Calculations on Ge–H bond scission by HF2⁻(aq) in the GeH(GeH3)(OH)-H cluster model of germanium (3 further explicit waters, etchant at 1 mol/L, direct path with no adduct) with ωB97M-V/C-PCM//B3LYP-D4 (remark: this method missed its lab check; ωB97M-V's barriers for Ge and SiGe are far above those from measured etch rates) yield a Gibbs energy barrier at 25 °C (largest rise from the reactants or any minimum reached first) of 119.1 kJ/mol and a log10 of the Eyring rate per bond in s⁻¹ (25 °C, 1 mol/L of etchant) of -8.1. With r²SCAN-D4/SMD//B3LYP-D4, we obtain for Si-Si bond cleavage in Si(SiH3)(OH)2-SiH3 (a cluster model of silicon) by NH3 in aqueous solution (3 further explicit waters, etchant at 1 mol/L, an alternative to the lowest path found, associative path) (remark: this method missed its lab check) a Gibbs energy barrier at 25 °C (largest rise from the reactants or any minimum reached first) of 92.1 kJ/mol. Calculations on the oxidation of the Si–Sn bond in the SiGeSn cluster model SiH3-SnH3 by H2O2 in aqueous solution (3 further explicit waters, etchant at 1 mol/L, an alternative to the lowest path found, multistep oxidation) with PBE0-D3(BJ)/SMD//B3LYP-D4 (remark: this method missed its lab check) yield a Gibbs energy barrier at 25 °C (largest rise from the reactants or any minimum reached first) of 116.0 kJ/mol. With ωB97M-V/C-PCM//B3LYP-D4, we obtain for the aqueous cleavage of the Ge-N bond of Ge(OH)3-NH2 (a cluster model of the oxidised surface of a nitride of Ge) by HF with H3O⁺ (3 further explicit waters, etchant at 1 mol/L, its parts already together, associative path) (remark: this method missed its lab check) a Gibbs energy barrier at 25 °C (largest rise from the reactants or any minimum reached first) of 57.6 kJ/mol and a log10 of the Eyring rate per bond in s⁻¹ (25 °C, 1 mol/L of preassociated etchant) of 2.7. Calculations on the oxidation of the Si–Sn bond in the SiGeSn cluster model Si(OH)3-SnH3 by H2O2 in aqueous solution (3 further explicit waters, etchant at 1 mol/L, an alternative to the lowest path found, multistep oxidation) with LC-ωPBE-D3(BJ)/SMD//B3LYP-D4 (remark: this method missed its lab check) yield a Gibbs energy barrier at 25 °C (largest rise from the reactants or any minimum reached first) of 118.2 kJ/mol. With r²SCAN-D4/SMD//B3LYP-D4, we obtain for the aqueous cleavage of the Ga-O bond of Ga(OH)2(H2O)-OSi(OH)3 (a cluster model of a silicate of Ga) by water (3 further explicit waters, in pure water, hydrolysis) (remark: this method missed its lab check; rough, as its top isn't a saddle; the metal has fewer neighbors than in many solids, so may react far more easily than its film; the metal may hold too few waters; ωB97M-V's barriers on metals are below measured ones; forms with a further bridge, which can be much lower, were left out) a Gibbs energy barrier at 25 °C (largest rise from the reactants or any minimum reached first) of 32.6 kJ/mol and a log10 of the Eyring rate per bond in s⁻¹ (25 °C, in pure water) of 7.1. With ωB97M-V/SMD//B3LYP-D4, we obtain for the attack of aqueous HF on SiH(GeH3)2–H (molecular model of SiGe) with Si–H bond rupture (3 further explicit waters, etchant at 1 mol/L, an alternative to the lowest path found, direct path with no adduct) (remark: this method missed its lab check) a Gibbs energy barrier at 25 °C (largest rise from the reactants or any minimum reached first) of 93.5 kJ/mol. With LC-ωPBE-D3(BJ)/SMD//B3LYP-D4, we obtain for H3O⁺-mediated Y–O bond hydrolysis in Y(OH)2(H2O)–OY(OH)2(H2O) (Y2O3 cluster model) in aqueous solution (3 further explicit waters, etchant at 1 mol/L, hydrolysis) (remark: this method missed its lab check; the metal has fewer neighbors than in many solids, so may react far more easily than its film; the metal may hold too few waters; ωB97M-V's barriers on metals are below measured ones; forms with a further bridge, which can be much lower, were left out) a Gibbs energy barrier at 25 °C (largest rise from the reactants or any minimum reached first) of 52.7 kJ/mol and a log10 of the Eyring rate per bond in s⁻¹ (25 °C, 1 mol/L of etchant) of 3.6. Calculations on Si-O bond breaking by H2O in the water-solvated Si(OSiH3)2F-OSiH3 cluster model of SiO2 (3 further explicit waters, in pure water, associative path) with LC-ωPBE-D3(BJ)/SMD//B3LYP-D4 (remark: this method missed its lab check) yield a Gibbs energy barrier at 25 °C (largest rise from the reactants or any minimum reached first) of 61.6 kJ/mol and a log10 of the Eyring rate per bond in s⁻¹ (25 °C, in pure water) of 2.0. With ωB97M-V/C-PCM//B3LYP-D4, we obtain for the Si-N bond-breaking reaction in wet etching of silicon nitride by aqueous F⁻ (cluster model SiF3-NHSiH3) (1 further explicit water, etchant at 1 mol/L, an alternative to the lowest path found, associative path) (remark: this method missed its lab check; with so few waters the separated reactants lie too high, so the etchant seems too reactive; ωB97M-V's Si-N barriers are far below those from measured etch rates) a Gibbs energy barrier at 25 °C (largest rise from the reactants or any minimum reached first) of 83.7 kJ/mol. With PBE0-D3(BJ)/SMD//B3LYP-D4, we obtain for Si–O bond cleavage in Si(OH)3-OSn(OH)3 (tin silicate cluster model) by H3PO4 in aqueous solution (3 further explicit waters, etchant at 1 mol/L, associative path) (remark: this method missed its lab check; the metal has fewer neighbors than in many solids, so may react far more easily than its film; the metal may hold too few waters; forms with a further bridge, which can be much lower, were left out) a Gibbs energy barrier at 25 °C (largest rise from the reactants or any minimum reached first) of 55.5 kJ/mol and a log10 of the Eyring rate per bond in s⁻¹ (25 °C, 1 mol/L of etchant) of 3.1. With PBE0-D3(BJ)/SMD//B3LYP-D4, we obtain for the aqueous cleavage of the Ge-Ge bond of GeF3-GeH3 (a cluster model of germanium) by F⁻ (3 further explicit waters, etchant at 1 mol/L, an alternative to the lowest path found, associative path) (remark: this method missed its lab check; rough, as a constrained structure stands in for a saddle; ωB97M-V's barriers for Ge and SiGe are far above those from measured etch rates) a Gibbs energy barrier at 25 °C (largest rise from the reactants or any minimum reached first) of 139.5 kJ/mol. Calculations on H2F3⁻-induced splitting of Si(OSiH3)F2-OSiH3 (SiO2 model cluster) at its Si–O bond under aqueous conditions (3 further explicit waters, etchant at 1 mol/L, associative path) with PBE0-D3(BJ)/SMD//B3LYP-D4 (remark: this method missed its lab check) yield a Gibbs energy barrier at 25 °C (largest rise from the reactants or any minimum reached first) of 40.0 kJ/mol and a log10 of the Eyring rate per bond in s⁻¹ (25 °C, 1 mol/L of etchant) of 5.8. With PBE0-D3(BJ)/SMD//B3LYP-D4, we obtain for the aqueous-phase reaction of HF, aided by H3O⁺, with the silicon nitride model compound Si(OH)3-N(SiH3)2 to break the Si–N bond (3 further explicit waters, etchant at 1 mol/L, its parts already together, associative path) (remark: this method missed its lab check; ωB97M-V's Si-N barriers are far below those from measured etch rates) a Gibbs energy barrier at 25 °C (largest rise from the reactants or any minimum reached first) of 60.2 kJ/mol and a log10 of the Eyring rate per bond in s⁻¹ (25 °C, 1 mol/L of preassociated etchant) of 2.3. Calculations on the reaction of aqueous OH⁻ with the arsenic-doped oxide model cluster Si(OH)3-OAs(OH)2 that breaks the Si–O bond (3 further explicit waters, etchant at 1 mol/L, associative path) with PBE0-D3(BJ)/SMD//B3LYP-D4 (remark: this method missed its lab check) yield a Gibbs energy barrier at 25 °C (largest rise from the reactants or any minimum reached first) of 45.4 kJ/mol and a log10 of the Eyring rate per bond in s⁻¹ (25 °C, 1 mol/L of etchant) of 4.8. With DLPNO-CCSD(T)/CBS//B3LYP-D4 plus ωB97M-V/SMD solvation, we obtain for hydrolytic scission by liquid water of the silicon–nitrogen bond in SiH2(NH2)-NHSiH3 (a cluster representing hydrogen-rich nitride or polysilazane) (3 further explicit waters, in pure water, associative path) (remark: this method missed its lab check; ωB97M-V's Si-N barriers are far below those from measured etch rates) a Gibbs energy barrier at 25 °C (largest rise from the reactants or any minimum reached first) of 89.8 kJ/mol and a log10 of the Eyring rate per bond in s⁻¹ (25 °C, in pure water) of -2.9. Calculations on SiGe cluster model Si(GeH3)(SiH3)(OH)-H undergoing Si-H oxidation by H2O2 in water (3 further explicit waters, etchant at 1 mol/L, multistep oxidation) with r²SCAN-D4/SMD//B3LYP-D4 (remark: this method missed its lab check) yield a Gibbs energy barrier at 25 °C (largest rise from the reactants or any minimum reached first) of 70.3 kJ/mol and a log10 of the Eyring rate per bond in s⁻¹ (25 °C, 1 mol/L of etchant) of 0.5. With ωB97M-V/SMD//B3LYP-D4, we obtain for the aqueous cleavage of the Ge-Ge bond of Ge(GeH3)2F-GeH3 (a cluster model of germanium) by HF2⁻ (3 further explicit waters, etchant at 1 mol/L, associative path) (remark: this method missed its lab check; ωB97M-V's barriers for Ge and SiGe are far above those from measured etch rates) a Gibbs energy barrier at 25 °C (largest rise from the reactants or any minimum reached first) of 123.5 kJ/mol, a log10 of the Eyring rate per bond in s⁻¹ (25 °C, 1 mol/L of etchant) of -8.8 and a log10 of the second-order Eyring rate constant per bond in L mol⁻¹ s⁻¹ (25 °C, dilute limit) of -8.8. Calculations on the aqueous etch step in which acetic acid breaks the Si-O bond of the SiO2 model cluster Si(OSiH3)2(OH)-OSiH3 (3 further explicit waters, etchant at 1 mol/L, associative path) with ωB97M-V/C-PCM//B3LYP-D4 (remark: this method missed its lab check) yield a Gibbs energy barrier at 25 °C (largest rise from the reactants or any minimum reached first) of 89.1 kJ/mol and a log10 of the Eyring rate per bond in s⁻¹ (25 °C, 1 mol/L of etchant) of -2.8. Calculations on Si–Si bond oxidation in Si(SiH3)2(OH)-SiH3 (Si cluster model) by aqueous HO2⁻ (4 further explicit waters, etchant at 1 mol/L, multistep oxidation) with ωB97M-V/SMD//B3LYP-D4 (remark: this method missed its lab check) yield a Gibbs energy barrier at 25 °C (largest rise from the reactants or any minimum reached first) of 34.9 kJ/mol, a log10 of the Eyring rate per bond in s⁻¹ (25 °C, 1 mol/L of etchant) of 6.7 and a log10 of the second-order Eyring rate constant per bond in L mol⁻¹ s⁻¹ (25 °C, dilute limit) of 9.1. With r²SCAN-D4/SMD//B3LYP-D4, we obtain for the aqueous cleavage of the Si-Si bond of SiH(SiH3)2-SiH3 (a cluster model of silicon) by water (helped by HF) (3 further explicit waters, etchant at 1 mol/L, direct path with no adduct) (remark: this method missed its lab check) a Gibbs energy barrier at 25 °C (largest rise from the reactants or any minimum reached first) of 147.7 kJ/mol and a log10 of the Eyring rate per bond in s⁻¹ (25 °C, 1 mol/L of etchant) of -13.1. Calculations on the aqueous cleavage of the Si-Ge bond of SiH2(GeH3)-GeH3 (a cluster model of SiGe) by NH2O⁻ (3 further explicit waters, etchant at 1 mol/L, associative path) with LC-ωPBE-D3(BJ)/SMD//B3LYP-D4 (remark: this method missed its lab check; ωB97M-V's barriers for Ge and SiGe are far above those from measured etch rates) yield a Gibbs energy barrier at 25 °C (largest rise from the reactants or any minimum reached first) of 76.4 kJ/mol and a log10 of the Eyring rate per bond in s⁻¹ (25 °C, 1 mol/L of etchant) of -0.6. Calculations on the Si–H bond-breaking reaction of Si(OSiH3)3–H, a cluster model for native SiO_x on Si, with NH2O⁻(aq) (3 further explicit waters, etchant at 1 mol/L, associative path) with r²SCAN-D4/SMD//B3LYP-D4 (remark: this method missed its lab check) yield a Gibbs energy barrier at 25 °C (largest rise from the reactants or any minimum reached first) of 38.5 kJ/mol and a log10 of the Eyring rate per bond in s⁻¹ (25 °C, 1 mol/L of etchant) of 6.0. With ωB97M-V/C-PCM//B3LYP-D4, we obtain for HF2⁻-induced splitting of Si(NH2)3-NHBH2 (SiBN model cluster) at its Si–N bond under aqueous conditions (3 further explicit waters, etchant at 1 mol/L, an alternative to the lowest path found, associative path) (remark: this method missed its lab check; ωB97M-V's Si-N barriers are far below those from measured etch rates) a Gibbs energy barrier at 25 °C (largest rise from the reactants or any minimum reached first) of 98.4 kJ/mol.